| Crystal | Space group | Theory | Remark | Energy of mixing from Ba2ZnIn and Ba2HgIn in the Fm-3m structure [meV/atom] |
|---|---|---|---|---|
| Ba-Zn-Hg-In compound Ba$_6$Zn$_2$HgIn$_3$ | Immm, #71 | SCAN+rVV10 | doubtful: it includes the strain energy of another functional's geometry | 0.018 |